1. reaction NH₂* + O* → NH* + OH* on Si/Ti-terminated C54-TiSi₂(131) (axes a < b < c): r²SCAN+rVV10//rev-vdW-DF2 (remark: the same calculation in rev-vdW-DF2 missed its lab check; a much lower path may exist) activation barrier from reactants adsorbed at infinite separation 1.63 eV
2. wurtzite GaN, In_Ga–V_N pair, Q = 0, S = 1/2, point group ~Cs: HSE06 total spin population on the Ga atoms 0.57 electrons, total spin population on the In atoms 0.08 electrons, total spin population on the N atoms 0.35 electrons
3. non-crystalline In₂O₃, H atom (of a hydroxyl; nearest O at 1.015 and 1.61 Å; its O has In at 2.14 Å (which has 5 O), In at 2.27 Å (6 O), In at 2.42 Å (6 O)) at interstitial H (charge +1; as a hydroxyl; nearest metals In at 2.5 Å, In at 2.6 Å, In at 2.7 Å, In at 2.8 Å and In at 2.9 Å): r²SCAN (remark: such values missed their lab check, which had only other elements; a learned potential made the glass) nuclear quadrupole coupling constant C_Q of ²H 0.160 MHz, quadrupolar asymmetry 0.07
4. surface reaction H₂O* → OH* + H* on the (111) face of iridium at an initial methylcyclopentadienyl (MeCp) coverage of 1.9 nm⁻², periodic surface cell of 1.61 square nanometres: RPBE//rev-vdW-DF2 (remark: any barrier to entering the layer is left out) transition-state energy referenced to the vapour-phase reactant 0.87 eV
5. nitrided 4H-SiC(112̄0)/SiO₂ stack, Si atom (bonded to 1 H at 1.49 Å and 4 O at 1.67 to 1.75 Å; bonded to the added H; 3.5 Å into the amorphous SiO2 from the interface) at interstitial H (charge -1; 3.5 Å into the amorphous SiO2 from the interface) in a stack: r²SCAN ΔSCF on HSE06 geometries (remark: atoms' shifts narrowly missed their lab check; one small model of the interface; the frozen core made Si's shifts 12% too large in test molecules) Si 2p core-level shift (CLS) referenced to the same atom in the defect-free cell -2.27 eV
6. alpha-quartz GeO2 [P3121], N on O's site next to P on Ge's site, in its lowest form at each charge: DD-r²SCAN (remark: not checked against measurements) defect relaxation volume for q = 0 -8.2 Å³, dE_f/dε for biaxial strain in the (001) plane, tension positive, q = 0 20 meV/%, lowest slope of formation energy vs. tensile strain among defect orientations, uniaxial stress along [100], charge 0 -6 meV/%, strain derivative of the defect formation energy for uniaxial stress along [100] (tensile strain positive), charge state 0, maximum over defect orientations 21 meV/%
7. In-Ga-Zn oxide (amorphous, 1:3:2 metal atomic ratio), random O atom, free of defects: r²SCAN with a full core hole (remark: such values missed their lab check; a learned potential made the glass) centre of gravity of the oxygen K-edge absorption spectrum in the range 528–548 eV (broadened by 1 eV, calibrated to the experimental ZnO peak), mean for the 4 sites with 1 Ga and 2 Zn nearest neighbours 538.64 eV, centre of gravity of the oxygen K-edge absorption spectrum in the range 528–548 eV (broadened by 1 eV, calibrated to the experimental ZnO peak), mean for the 3 sites with 1 Ga and 3 Zn nearest neighbours 539.01 eV, centre of gravity of the oxygen K-edge absorption spectrum in the range 528–548 eV (broadened by 1 eV, calibrated to the experimental ZnO peak), mean for the 4 sites with 2 In and 1 Ga nearest neighbours 538.41 eV, centre of gravity of the oxygen K-edge absorption spectrum in the range 528–548 eV (broadened by 1 eV, calibrated to the experimental ZnO peak), mean for the 7 sites with 1 In and 2 Ga nearest neighbours 538.70 eV, O K-edge XAS centroid (528–548 eV, 1 eV broadening, calibrated to the measured ZnO peak, averaged over the 5 O sites bonded to 1 In, 1 Ga and 1 Zn) 538.63 eV, centre of gravity of the oxygen K-edge absorption spectrum in the range 528–548 eV (broadened by 1 eV, calibrated to the experimental ZnO peak), mean for the 3 sites with 1 In and 3 Zn nearest neighbours 538.48 eV
8. reaction 5 MoOCl4(g) + 13/3 Si3H8(g) → Mo5Si3(s) + 5 SiCl4(g) + 5 SiO(g) + 52/3 H2(g): optB88-vdW//rev-vdW-DF2 (remark: this method missed its lab check, putting depositions too far uphill) electronic energy of reaction -8.23 eV, ΔG_rxn (200 °C, each gas at 1 bar) -18.20 eV, ΔG_rxn (300 °C, each gas at 1 bar) -20.08 eV, ΔG_rxn (400 °C, each gas at 1 bar) -21.96 eV